DFT results

formula, symmetry, method, remark, result
Mg2SeBr2, P-3m1, PET-OMAD-S+D3(BJ) (machine-learned potential), -, elastic constant C44 11.98 GPa; Poisson's ratio (Hill average) 0.257
Pb2SiGe2C, #156, PET-MAD-S 1.6 (machine-learned potential), -, elastic constant C44 27.36 GPa; highest zone-centre vibration of the computed cell 606.6 cm⁻¹; energy of mixing from Pb2SiGe3 and Pb2SiC3 in the P3m1 structure 60.30 meV/atom; Poisson's ratio (Hill average) 0.297; longitudinal speed of sound in a polycrystal 3.850 km/s; transverse speed of sound in a polycrystal 2.067 km/s
SrCoF6, #166, PET-OMat-S (machine-learned potential), -, elastic constant C44 19.90 GPa; Poisson's ratio (Hill average) 0.361; longitudinal speed of sound in a polycrystal 4.098 km/s; transverse speed of sound in a polycrystal 1.913 km/s; elastic Debye temperature 274.2 K
YScSe2, #123, PET-OMat-S (machine-learned potential), -, elastic constant C44 6.24 GPa; Poisson's ratio (Hill average) 0.362; longitudinal speed of sound in a polycrystal 4.403 km/s; transverse speed of sound in a polycrystal 2.047 km/s; elastic Debye temperature 243.1 K
BaMg2Ag4, I4/mmm, PET-OMAD-S (machine-learned potential), -, elastic constant C44 17.97 GPa; Poisson's ratio (Hill average) 0.314; longitudinal speed of sound in a polycrystal 3.454 km/s; transverse speed of sound in a polycrystal 1.799 km/s; elastic Debye temperature 215.2 K
BeMg4Se5, #82, MACE-MPA-0 (machine-learned potential), -, elastic constant C44 29.99 GPa; Poisson's ratio (Hill average) 0.311; longitudinal speed of sound in a polycrystal 4.984 km/s; transverse speed of sound in a polycrystal 2.609 km/s; elastic Debye temperature 297.3 K
Sn2Ge5C, R3m, PET-MAD-S 1.6 (machine-learned potential), -, elastic constant C44 3.20 GPa; Poisson's ratio (Hill average) 0.364
BaMg4Ge2Si, #123, SevenNet-l3i5 (machine-learned potential), -, elastic constant C44 21.50 GPa; Poisson's ratio (Hill average) 0.300; longitudinal speed of sound in a polycrystal 4.538 km/s; transverse speed of sound in a polycrystal 2.425 km/s; elastic Debye temperature 280.8 K
MnGaAl2, I4/mmm, PET-OMat-S (machine-learned potential), -, elastic constant C44 59.61 GPa; Poisson's ratio (Hill average) 0.236; longitudinal speed of sound in a polycrystal 6.191 km/s; transverse speed of sound in a polycrystal 3.639 km/s; elastic Debye temperature 495.4 K
CaRhSn, #129, MACE-MPA-0 (machine-learned potential), -, elastic constant C44 18.88 GPa; Poisson's ratio (Hill average) 0.284; longitudinal speed of sound in a polycrystal 3.463 km/s; transverse speed of sound in a polycrystal 1.901 km/s; elastic Debye temperature 218.9 K
BaCa3O4, #194, PET-OMat-S+D3(BJ) (machine-learned potential), -, elastic constant C44 34.30 GPa; highest zone-centre vibration of the computed cell 583.4 cm⁻¹; Poisson's ratio (Hill average) 0.287; longitudinal speed of sound in a polycrystal 6.023 km/s; transverse speed of sound in a polycrystal 3.290 km/s; elastic Debye temperature 434.4 K
BaSrCa2O2Se2, #156, MACE-MPA-0 (machine-learned potential), -, elastic constant C44 21.78 GPa; Poisson's ratio (Hill average) 0.313; longitudinal speed of sound in a polycrystal 4.191 km/s; transverse speed of sound in a polycrystal 2.187 km/s; elastic Debye temperature 243.2 K
YLuV2O8, I-4, SevenNet-0 (machine-learned potential), -, elastic constant C44 48.93 GPa; Poisson's ratio (Hill average) 0.336; longitudinal speed of sound in a polycrystal 6.095 km/s; transverse speed of sound in a polycrystal 3.030 km/s; elastic Debye temperature 443.3 K
MgAl2Te4, #82, PET-OMat-S (machine-learned potential), -, elastic constant C44 23.22 GPa; Poisson's ratio (Hill average) 0.246; longitudinal speed of sound in a polycrystal 3.344 km/s; transverse speed of sound in a polycrystal 1.940 km/s; elastic Debye temperature 198.9 K
ScCuMnGe2, #119, HSE06 hybrid DFT, doubtful, elastic constant C44 36.55 GPa; Poisson's ratio (Hill average) 0.304; longitudinal speed of sound in a polycrystal 4.971 km/s; transverse speed of sound in a polycrystal 2.636 km/s; elastic Debye temperature 342.5 K
CsCaCO3F, #187, SevenNet-0 (machine-learned potential), -, elastic constant C44 17.13 GPa; Poisson's ratio (Hill average) 0.333; longitudinal speed of sound in a polycrystal 4.438 km/s; transverse speed of sound in a polycrystal 2.221 km/s; elastic Debye temperature 289.6 K
LaAu2Al, #166, PET-OMat-S (machine-learned potential), doubtful: it relaxed to a cell whose proportions differ from the given one's by over 8%, elastic constant C44 20.05 GPa; Poisson's ratio (Hill average) 0.373; longitudinal speed of sound in a polycrystal 3.320 km/s; transverse speed of sound in a polycrystal 1.496 km/s; elastic Debye temperature 177.1 K
Y2NBi, #129, PET-OMAD-S (machine-learned potential), -, elastic constant C44 20.61 GPa; Poisson's ratio (Hill average) 0.331
HfTaAlC, #187, MACE-MPA-0 (machine-learned potential), -, elastic constant C44 103.2 GPa; Poisson's ratio (Hill average) 0.250; longitudinal speed of sound in a polycrystal 5.210 km/s; transverse speed of sound in a polycrystal 3.009 km/s; elastic Debye temperature 399.4 K
SrCaAg2Ga2, #164, MACE-MPA-0 (machine-learned potential), -, elastic constant C44 19.71 GPa; Poisson's ratio (Hill average) 0.265; longitudinal speed of sound in a polycrystal 3.371 km/s; transverse speed of sound in a polycrystal 1.905 km/s; elastic Debye temperature 216.9 K
Rb2AgNbO4, #121, r2SCAN meta-GGA, -, elastic constant C44 -8.10 GPa
Rh3Si, #123, MACE-MPA-0 (machine-learned potential), -, elastic constant C44 104.7 GPa; Poisson's ratio (Hill average) 0.324; longitudinal speed of sound in a polycrystal 5.948 km/s; transverse speed of sound in a polycrystal 3.036 km/s; elastic Debye temperature 425.5 K
Sc3Ir2Sn3, #189, PET-OMat-S (machine-learned potential), -, elastic constant C44 64.13 GPa; Poisson's ratio (Hill average) 0.278; longitudinal speed of sound in a polycrystal 4.368 km/s; transverse speed of sound in a polycrystal 2.423 km/s; elastic Debye temperature 294.8 K
Cd2MgS2Te, #119, SevenNet-l3i5 (machine-learned potential), -, elastic constant C44 20.20 GPa; Poisson's ratio (Hill average) 0.351; longitudinal speed of sound in a polycrystal 3.902 km/s; transverse speed of sound in a polycrystal 1.870 km/s; elastic Debye temperature 205.7 K